* TiSnSe3 (#62), gap: HSE06, wavelength: 589, thickness: 500: an independent-particle absorption spectrum (r2SCAN+rVV10, shifted to HSE06's gap) theoretical height of the onset of absorption above the band gap 0.17 eV, spread of the onset of absorption between polarisations 0.18 eV, absorption coefficient at 589 nm 45.77 per μm, limiting solar efficiency of a film 500 nm thick 17.5 %, refractive index at 589 nm 3.72, birefringence at 589 nm 0.488
* LiLaSnP2 (#62): r²SCAN density 4.40 g/cm³, cohesive energy 4.05 eV/atom
* B2 CuBe, wavelength: 633, thickness: 10: r2SCAN+rVV10 yellowness b* 9, chroma C* 9, share of sunlight that a flat surface absorbs 9 %, share of daylight that a film 10 nm thick passes 57 %, width of the hyperbolic range of photon energy 0.00 eV
* EuPtZn2Ge (#107): r²SCAN magnetic moment 0.00 μB/atom
* RbCoFeF7 (P4mm): r²SCAN volume 15.1 Å³/atom
* CaLu2O4 (#227): G₀W₀@r2SCAN, before the exciton theoretical band gap by G0W0, before the exciton 5.94 eV
* KTcAgH9 (#187): r²SCAN density 3.48 g/cm³, energy above competing phases 46 meV/atom, cohesive energy 2.68 eV/atom
* MgO2 (Pa-3): r2SCAN+rVV10 density 3.34 g/cm³, energy above competing phases 109 meV/atom, cohesive energy 4.44 eV/atom [experimental value: density 3.3 g/cm³, cohesive energy 4.388 eV per atom (single crystal, atomization enthalpy at 298.15 K)]
* CeYb4O5 (#87): r2SCAN+U (remark: the magnetic order is undecided) largest atomic moment 0.93 μB, magnetisation 0.00 T, size of the spin polarisation at Fermi level 0.0 %, lead of parallel spins over the best other order -3 meV per magnetic atom
* KCo4O8 (#87), double counting: following, kelvin: 600: PBEsol+DMFT at 600 K, paramagnetic paramagnet's gap by DMFT 0.0 eV, mass enhancement by DMFT 1.9, electronic heat capacity coefficient γ by DMFT, per formula unit 98.9 mJ/(mol K²), paramagnet's largest lasting local moment along one axis by DMFT 0.5 μB, largest instantaneous local moment along one axis by DMFT 1.46 μB
* AgPS3 (#12): r²SCAN formation energy -0.24 eV/atom
* potassium tetraselenoantimonate (K3SbSe4) (#217): r2SCAN+rVV10 formation energy -1.02 eV/atom